First-principles data

Task: estimate the MS1 result for SrCdOSe (No. 186).
Answer: formation energy -1.72 eV per atom

Q: What does r²SCAN+SOC give for BaCaCdAg (No. 38)?
A: The formation energy is -0.27 eV per atom.

Task: estimate the PET-OMAD-S+D3(BJ) (machine-learned potential) result for Hg3SeTe2 (Imm2).
Answer: formation energy -0.07 eV per atom

Task: estimate the HSE result for MgZn₆In (No. 187).
Answer: formation energy 0.04 eV per atom

Task: estimate the MACE-MPA-0 (machine-learned potential) result for Cs₂RbNi₃H₉ (No. 166).
Answer: formation energy -0.13 eV per atom

Q: What does WC give for BaSrAg₂Zn₂ (No. 164)?
A: The formation energy is -0.23 eV per atom.

Task: estimate the GGA-PBEsol result for MoAl₂Cu (No. 123).
Answer: formation energy -0.11 eV per atom

Q: What does PET-OMat-S (machine-learned potential) give for TaHfMoRh (No. 99)?
A: The formation energy is -0.45 eV per atom.

Task: estimate the r²SCAN result for MgGeSe2 (P-3m1).
Answer: formation energy -0.73 eV per atom

Task: estimate the HSE result for Sr3CaN4H2 (P1).
Answer: formation energy -0.48 eV per atom

Task: estimate the RPA@r²SCAN result for SrLiBi (No. 187).
Answer: formation energy -0.89 eV per atom

Q: What does MACE-MPA-0 (machine-learned potential) give for TaPtNi2 (I4/mmm)?
A: The formation energy is -0.48 eV per atom.